Computed values

1. AlN(0001) with a mixed 3:1 NH2:NH3 termination, one group on every top Al atom, reaction N-H* + HfCl4 → N-HfCl3* + HCl, 1.00 nm² periodic slab, gas held at 10 Pa: transition-state theory on ωB97M-V//r2SCAN+rVV10 (remark: r2SCAN+rVV10 missed its lab check on sticking probabilities; the polar slab has an unscreened field) log10 of the net rate per site in s⁻¹ at 150 °C, ignoring competing reactions 0.9, log10 of the net rate per site in s⁻¹ at 250 °C, ignoring competing reactions 3.2, log10 of the net rate per site in s⁻¹ at 350 °C, ignoring competing reactions 3.9, log10 of the net rate per site in s⁻¹ at 450 °C, ignoring competing reactions 3.6
2. clean cobalt (0001) surface, reaction MoO2Cl2 → MoO2Cl* + Cl* at a full inhibitor layer of acetic acid (bound by AcOH → C2H3O2* + ½ H2; 6.8 per nm²), less one molecule per cell,, 1.47 nm² periodic slab, gas held at 10 Pa: transition-state theory on r2SCAN+rVV10 (remark: not checked against measurements; the inhibitors move aside, over an unknown barrier; the product can fall back, so it assumes a further step that takes 1 s; with estimated vibrations) log10 of the net rate per site in s⁻¹ at 250 °C, ignoring competing reactions 2.4, log10 of the net rate per site in s⁻¹ at 400 °C, ignoring competing reactions 0.5, log10 of the net rate per site in s⁻¹ at 550 °C, ignoring competing reactions -2.0
3. clean ruthenium (0001) surface, reaction [C6H17N2Si]* + HfCp(OMe)3 → OMe* + [C6H17N2Si]Hf(C5H5)(OMe)2* (HfCp(OMe)3 = (cyclopentadienyl)trimethoxohafnium) at a full inhibitor layer of bis(dimethylamino)dimethylsilane (bound by SiMe2(NMe2)2 → SiC6H17N2* + ½ H2; 1.9 per nm²), 1.57 nm² periodic slab, gas held at 10 Pa: transition-state theory on r2SCAN+rVV10 (remark: not checked against measurements; from a constrained structure, not a true saddle; the final products' energy is unknown; with estimated vibrations) log10 of the net rate per site in s⁻¹ at 150 °C, ignoring competing reactions -27.1, log10 of the net rate per site in s⁻¹ at 250 °C, ignoring competing reactions -23.1, log10 of the net rate per site in s⁻¹ at 350 °C, ignoring competing reactions -20.3
4. clean TiN(100), reaction [C4H10O3Si]H* + MoO2Cl2 → [C4H10O3Si]MoOCl2(OH)* at a full inhibitor layer of butyltrihydroxysilane (bound by Si(nBu)(OH)3 → SiC4H11O3* + ½ H2; 5.6 per nm²), less one molecule per cell,, 1.78 nm² periodic slab, gas held at 10 Pa: transition-state theory on rev-vdW-DF2//r2SCAN+rVV10 (remark: not checked against measurements; from a constrained structure, not a true saddle; the product can fall back, so it assumes a further step that takes 1 s; the rate leaves out the wait in a deeper state, so may be far too fast; the top may be a constrained point on the way into the layer; with estimated vibrations) log10 of the net rate per site in s⁻¹ at 250 °C, ignoring competing reactions -4.1, log10 of the net rate per site in s⁻¹ at 400 °C, ignoring competing reactions -6.3, log10 of the net rate per site in s⁻¹ at 550 °C, ignoring competing reactions -7.7
5. amorphous Si3N4 with 4.3 NH2 and 4.3 NH per nm², carrying the product of N-H* + Ru(EtCp)2 → N-Ru(EtCp)* + EtCpH, reaction Ru(EtCp)* + H2 → RuH* + EtCpH, 1.16 nm² cell, gas at 10 Pa: transition-state theory on ωB97M-V//r2SCAN+rVV10 (remark: not checked against measurements; a structure isn't fully relaxed; its edge-sharing tetrahedra may be unusually reactive; one patch of a glass that a learned potential made; the precursor's own reaction is doubtful; the product can fall back, so it assumes a further step that takes 1 s; the slab has a lower form; with estimated vibrations) log10 of the net rate per site in s⁻¹ at 150 °C, ignoring competing reactions -22.3, log10 of the net rate per site in s⁻¹ at 250 °C, ignoring competing reactions -20.2, log10 of the net rate per site in s⁻¹ at 350 °C, ignoring competing reactions -17.3, log10 of the net rate per site in s⁻¹ at 450 °C, ignoring competing reactions -13.9
6. dehydrated amorphous SiO2 with 1.4 free OH groups per nm² and strained, exposed Si atoms, reaction MoCl5 → MoCl4* + Cl* at a full inhibitor layer of aniline (bound by aniline → C6H6N* + H*; 1.4 per nm²), 1.45 nm² periodic slab, gas held at 10 Pa: transition-state theory on rev-vdW-DF2//r2SCAN+rVV10 (remark: not checked against measurements; one patch of a glass that a learned potential made; the product can fall back, so it assumes a further step that takes 1 s; the slab has a lower form; with estimated vibrations) log10 of the net rate per site in s⁻¹ at 250 °C, ignoring competing reactions -7.9, log10 of the net rate per site in s⁻¹ at 400 °C, ignoring competing reactions -9.1, log10 of the net rate per site in s⁻¹ at 550 °C, ignoring competing reactions -9.9
7. amorphous MoO3 with 4.1 OH per nm² (a model of molybdenum's native oxide), carrying the product of O-H* + MoO2Cl2 → O-MoO2Cl* + HCl, reaction MoO2Cl* + H2 → (MoO2Cl·H2)* (with its H-H bond parted), 1.46 nm² cell, gas at 10 Pa: transition-state theory on rev-vdW-DF2//r2SCAN+rVV10 (remark: not checked against measurements; a structure isn't fully relaxed; one patch of a glass that a learned potential made; the path was followed in a higher electronic state; the precursor's own reaction is doubtful; with estimated vibrations) log10 of the net rate per site in s⁻¹ at 150 °C, ignoring competing reactions -16.5, log10 of the net rate per site in s⁻¹ at 250 °C, ignoring competing reactions -12.9, log10 of the net rate per site in s⁻¹ at 350 °C, ignoring competing reactions -10.4, log10 of the net rate per site in s⁻¹ at 450 °C, ignoring competing reactions -8.7
8. wurtzite CoO(0001) with 5.7 bridging OH per nm² (a model of native cobalt oxide), reaction O-H* + MoO2Cl2 → O-MoO2Cl* + HCl, 1.40 nm² periodic slab, gas held at 10 Pa: transition-state theory on r2SCAN+rVV10 (remark: this method missed its lab check on sticking probabilities; a lower path may exist; a structure isn't fully relaxed; includes a rearrangement of the surface; other bonds change too; the adsorbed product is no minimum) log10 of the net rate per site in s⁻¹ at 150 °C, ignoring competing reactions -4.5, log10 of the net rate per site in s⁻¹ at 250 °C, ignoring competing reactions -1.3, log10 of the net rate per site in s⁻¹ at 350 °C, ignoring competing reactions 0.8, log10 of the net rate per site in s⁻¹ at 450 °C, ignoring competing reactions 2.4
9. a-Al2O3 (7.2 OH/nm²), reaction O-H* + Mo(NMe2)4 → O-Mo(NMe2)3* + HNMe2 (Mo(NMe2)4 = tetrakis(dimethylamido)molybdenum) at a full inhibitor layer of acetylacetone (enol) (bound by Hacac + OH* → C5H7O2* + H2O; 3.6 per nm²), 1.11 nm² periodic slab, gas held at 10 Pa: transition-state theory on r2SCAN+rVV10 (remark: not checked against measurements; a surface atom is drawn up, over an unknown barrier; an unconfirmed saddle; one patch of a glass that a learned potential made; the slab has a lower form; with estimated vibrations) log10 of the net rate per site in s⁻¹ at 150 °C, ignoring competing reactions -35.6, log10 of the net rate per site in s⁻¹ at 250 °C, ignoring competing reactions -29.8, log10 of the net rate per site in s⁻¹ at 350 °C, ignoring competing reactions -25.9
10. bare Cu(111), reaction C8H17S* → C8H17* + S* at a full inhibitor layer of 1-octanethiol (bound by OctSH → C8H17S* + ½ H2; 6.1 per nm²), 1.48 nm² cell: transition-state theory on rev-vdW-DF2//r2SCAN+rVV10 (remark: r2SCAN+rVV10 missed its lab check on layers' densities and losses; the product can fall back, so it assumes a further step that takes 1 s; the products may lie far above their lowest places) log10 of the net rate per site in s⁻¹ at 150 °C, ignoring competing reactions -15.7, log10 of the net rate per site in s⁻¹ at 250 °C, ignoring competing reactions -12.7, log10 of the net rate per site in s⁻¹ at 350 °C, ignoring competing reactions -10.7, log10 of the net rate per site in s⁻¹ at 450 °C, ignoring competing reactions -9.2
11. clean molybdenum (110) surface, reaction C2H5S* + H2 → EtSH + H* at a full inhibitor layer of ethanethiol (bound by EtSH → C2H5S* + ½ H2; 5.9 per nm²), 1.54 nm² periodic slab, gas held at 10 Pa: transition-state theory on r2SCAN+rVV10 (remark: this method missed its lab check on layers' densities and losses; a higher saddle may lie on the way; an unconfirmed saddle; the loss may only thin the layer; with estimated vibrations) log10 of the net rate per site in s⁻¹ at 150 °C, ignoring competing reactions -11.3, log10 of the net rate per site in s⁻¹ at 250 °C, ignoring competing reactions -7.6, log10 of the net rate per site in s⁻¹ at 350 °C, ignoring competing reactions -5.3, log10 of the net rate per site in s⁻¹ at 450 °C, ignoring competing reactions -3.7
12. bare W(110), reaction MoOCl4 → MoOCl3* + Cl* at a full inhibitor layer of pyridine (bound by pyridine → C5H4N* + ½ H2; 4.7 per nm²), 1.48 nm² cell, gas at 10 Pa: transition-state theory on rev-vdW-DF2//r2SCAN+rVV10 (remark: not checked against measurements; each molecule is taken to wait as the bound ion; the adsorbed precursor is ionized, so this holds only at about one per cell; the inhibitors move aside, over an unknown barrier; the product can fall back, so it assumes a further step that takes 1 s; with estimated vibrations) log10 of the net rate per site in s⁻¹ at 250 °C, ignoring competing reactions -11.8, log10 of the net rate per site in s⁻¹ at 400 °C, ignoring competing reactions -9.5, log10 of the net rate per site in s⁻¹ at 550 °C, ignoring competing reactions -8.4
13. a-Ta2O5 (4.7 OH/nm²), reaction O-H* + MoCl5 → O-MoCl4* + HCl at a full inhibitor layer of butanethiol (bound by BuSH + OH* → C4H9S* + H2O; 3.1 per nm²), 1.27 nm² periodic slab, gas held at 10 Pa: transition-state theory on optB88-vdW//r2SCAN+rVV10 (remark: not checked against measurements; from a constrained structure, not a true saddle; one patch of a glass that a learned potential made; other bonds change too; the reference layer relaxed to a lower form; the slab has a lower form; with estimated vibrations) log10 of the net rate per site in s⁻¹ at 250 °C, ignoring competing reactions 0.3, log10 of the net rate per site in s⁻¹ at 400 °C, ignoring competing reactions 0.5, log10 of the net rate per site in s⁻¹ at 550 °C, ignoring competing reactions 0.4
14. amorphous WO3 with 4.1 OH per nm² (a model of tungsten's native oxide), reaction O-H* + butanal → O-(butanal·H)*, 1.46 nm² cell, gas at 10 Pa: transition-state theory on optB88-vdW//r2SCAN+rVV10 (remark: r2SCAN+rVV10 missed its lab check on sticking probabilities; one patch of a glass that a learned potential made; the product can fall back, so it assumes a further step that takes 1 s) log10 of the net rate per site in s⁻¹ at 150 °C, ignoring competing reactions -7.5, log10 of the net rate per site in s⁻¹ at 250 °C, ignoring competing reactions -8.7, log10 of the net rate per site in s⁻¹ at 350 °C, ignoring competing reactions -9.7, log10 of the net rate per site in s⁻¹ at 450 °C, ignoring competing reactions -10.4
15. bare Ir(111), reaction BuSH → SBu* + H* (by S-H scission; BuSH = butanethiol), 1.02 nm² cell, gas at 10 Pa: transition-state theory on r2SCAN+rVV10 (remark: this method missed its lab check on sticking probabilities) log10 of the net rate per site in s⁻¹ at 150 °C, ignoring competing reactions 4.4, log10 of the net rate per site in s⁻¹ at 250 °C, ignoring competing reactions 4.4, log10 of the net rate per site in s⁻¹ at 350 °C, ignoring competing reactions 4.3, log10 of the net rate per site in s⁻¹ at 450 °C, ignoring competing reactions 4.3
16. bare C54 TiSi2(001) surface, reaction HfCp2Me2 → Hf(C5H5)Me2* + C5H5* (HfCp2Me2 = bis(cyclopentadienyl)dimethylhafnium), 1.57 nm² periodic slab, gas held at 10 Pa: transition-state theory on rev-vdW-DF2//r2SCAN+rVV10 (remark: this method missed its lab check on sticking probabilities; a lower, reacted state exists; other bonds change too; the product can fall back, so it assumes a further step that takes 1 s; the saddle may be that of another motion; the slab has a lower form) log10 of the net rate per site in s⁻¹ at 150 °C, ignoring competing reactions 4.1, log10 of the net rate per site in s⁻¹ at 250 °C, ignoring competing reactions 4.1, log10 of the net rate per site in s⁻¹ at 350 °C, ignoring competing reactions 3.9, log10 of the net rate per site in s⁻¹ at 450 °C, ignoring competing reactions 1.6